DFT results

RPBE//rev-vdW-DF2 predicts that the reaction of adsorbed Al(CH3)2ClI with adsorbed TiI3 to give adsorbed Ti(CH3)I3 and adsorbed Al(CH3)ClI on Al-terminated γ-TiAl(110) (remark: the saddle is only one stage's, and another may be higher; the barrier may be too low, as DFT didn't follow the whole path; DFT didn't follow the whole path) has an activation barrier from the separately adsorbed reactants of 1.23 eV.
ωB97M-V without VV10//ωB97X-D3(BJ) gives gaseous GeO(OH)2 (name: dihydroxooxogermanium) (remark: not checked against measurements) a mean static electronic polarizability of 5.98 Å³.
B3LYP-D4/C-PCM with no outer waters predicts that the aqueous [Zn(HCO3)(OH)(H2O)3] complex (trigonal bipyramidal, singlet, ligand bound by 1 O, protonated at O; ligand, in any protonation state: carbonate) has a bond length from Zn to the ligand's O of 2.025 Å, a bond length from Zn to hydroxide of 1.917 Å, a shortest bond length from Zn to water of 2.102 Å and a longest bond length from Zn to water of 2.218 Å.
DFT (r2SCAN) predicts that an O atom (bonded to 4 In; 3.20 Å from the defect) at an O vacancy holding one H (charge +1; as H on metal; the missing O was bonded to 3 In and 1 Ga; nearest metals In at 2.1 Å, In at 2.4 Å, In at 2.5 Å, Ga at 3.2 Å and Ga at 3.4 Å) in amorphous In-Ga-O with In:Ga = 3:1 (remark: such values missed their lab check; a learned potential made the glass; includes a lasting rearrangement of the glass) has a quadrupole coupling C_Q of ¹⁷O of -2.53 MHz and a field-gradient asymmetry η of 0.45.
RPBE on rescaled r2SCAN geometries predicts that a free-standing (110) slab, 1.41 nm thick, of Nb [Im-3m] (6 atomic layers thick, [001] transport direction, T = 300 K) (remark: not checked against measurements) has a ballistic conductance per width (Fermi level shifted by -0.2 eV) of 33.4 G₀/nm, a ballistic conductance per width (Fermi level shifted by -0.1 eV) of 31.5 G₀/nm, a ballistic conductance per width (Fermi level shifted by +0.1 eV) of 28.5 G₀/nm and a ballistic conductance per width (Fermi level shifted by +0.2 eV) of 26.2 G₀/nm.
hybrid DFT (HSE06) predicts that O on C's site next to P on C's site in 4H-SiC [P63mc] (in its lowest form at each charge) (remark: the pair may not be bound; not checked against measurements) has a lowest principal value of the elastic dipole (positive if it expands the crystal) (charge +3, Fermi level at the valence band top) of 4.1 eV, a middle principal value of the elastic dipole (positive if it expands the crystal) (charge +3, Fermi level at the valence band top) of 19.9 eV and a highest principal value of the elastic dipole (positive if it expands the crystal) (charge +3, Fermi level at the valence band top) of 25.4 eV.
harmonic transition-state theory on r2SCAN+rVV10//rev-vdW-DF2 gives the reaction CCHCCHC* → CCHC* + CHC* on Ru(0001) (remark: the same calculation in rev-vdW-DF2 missed its lab check on barriers) a log10 of the forward rate constant in s⁻¹ (200 °C) of 1.4, a log10 of the forward rate constant in s⁻¹ (300 °C) of 3.6, a log10 of the forward rate constant in s⁻¹ (400 °C) of 5.1 and a log10 of the backward rate constant in s⁻¹ (300 °C, per site at unit coverages) of 2.9.
ωB97M-V without VV10//ωB97X-D3(BJ) predicts that gaseous SnH2(AsH3) (name: (arsine)dihydridotin) (remark: not checked against measurements) has a mean static electronic polarizability of 13.2 Å³.